With HSE06 + SOC, we obtain for the Cd0.75Mg0.25S0.5Se0.5/Hg0.25Zn0.1875Mg0.5625S interface, pseudomorphic on InP(001) an electron barrier from the first layer into the second of 0.196 eV, a hole barrier from the first layer into the second of 0.216 eV, a calculated first layer's gap of 2.144 eV and a calculated second layer's gap of 2.556 eV.